Computed values

Compound; Symmetry; Case; Method; Result
Ni; #225; S bound to a monovacancy, ferromagnetic state, S–Ni coordination number 12; RPBE; "shortest S-Ni distance 2.33 Å; distance of S from the nearest ideal Ni site (a vacated one) 0.32 Å"
Ni2Si; Pnma; S trapped at a vacancy of Ni, the lowest of the inequivalent Ni sites, S next to 8 Ni, one Si atom moved from its own site to a site of Ni; DFT (r2SCAN); "shortest S-Ni distance 2.12 Å; distance of S from the nearest ideal Si site (a vacated one) 0.30 Å"